DFT results

r2SCAN run on Na₅(CN₂)₂(N₃) in I4/mmm, No. 139 finished: static dielectric constant κ = 7
HSE06 run on bismuth tantalate in Pnna, No. 52 finished: static dielectric constant κ = 49 [expt.: BiTaO4 (phase not stated): static permittivity = 43.5 (ceramic, at microwave frequency)]